Calculated properties

TASK run on O vacancy near the interface of a-Al₂O₃ on In₂O₃(001) in the bixbyite (Ia-3) structure, 0.1 Å into the bixbyite In2O3 from interface 2, at a site bonded to 1 Al + 2 In (remark: one site in one model; the same calculation in HSE06 missed its lab check) finished: position of the +2/0 defect level above the bixbyite In₂O₃ valence band maximum = 2.33 eV